Compound, Space group, Theory, Volumetric cohesive energy E_coh/V from auxiliary-field QMC [eV/Å³]
tetragonal LiInO2 (lithium indate), I41/amd, derived from r²SCAN and from AFQMC on cohesion (with the RPA's size correction), 0.406
trigonal AlSiO3, P-31m, derived from r²SCAN and from AFQMC on cohesion (with the RPA's size correction), 0.587
CaO (calcia), -, derived from r²SCAN and from AFQMC on cohesion (with the RPA's size correction), 0.401
tetragonal ZnBeSi2P4, I-4, derived from r²SCAN and from AFQMC on cohesion (with the RPA's size correction), 0.224